DFT results

| Formula | Space group | System | Functional | Result |
|---|---|---|---|---|
| AuCuNi3Sn2 | P1 | - | HISS | electronic DOS in a window of about ±0.4 eV centered on the Fermi energy 0.387 states/eV per atom |
| Cu3Sn | P63/mmc | Cd_{Cu} center, substituted fraction x = 1/18 | SOGGA | electronic DOS in a window of about ±0.4 eV centered on the Fermi energy 0.254 states/eV per atom |
| Ru3NiAl4 | I4/mmm | neutral Ru_{Ni} center, supercell of 32 atoms | DFT (PBEsol) | electronic DOS in a window of about ±0.4 eV centered on the Fermi energy 0.550 states/eV per atom |
| WAs2 | C2/m | Ge_{As} center (6-fold site), substituted fraction x = 1/24 | r2SCAN meta-GGA | electronic DOS in a window of about ±0.4 eV centered on the Fermi energy 0.374 states/eV per atom |
| Au2CuIn2Sn | R3m | - | r2SCAN meta-GGA | electronic DOS in a window of about ±0.4 eV centered on the Fermi energy 0.344 states/eV per atom |
| Zr2Pd3NiAl2 | P3m1 | neutral V_{Al} center (next to 3 Ni and 3 Pd), supercell of 32 atoms | r2SCAN meta-GGA | electronic DOS in a window of about ±0.4 eV centered on the Fermi energy 0.562 states/eV per atom |
| La2AuGe | P4/mmm | neutral Au_{i} center, supercell of 32 atoms | HSE06 hybrid DFT | electronic DOS in a window of about ±0.4 eV centered on the Fermi energy 0.592 states/eV per atom |
| CrNbF6 | P4/mmm | - | DFT (PBEsol) | electronic DOS in a window of about ±0.4 eV centered on the Fermi energy 0.372 states/eV per atom; spin polarization near E_F -25.62 %; maximum local spin moment 3.116 μB |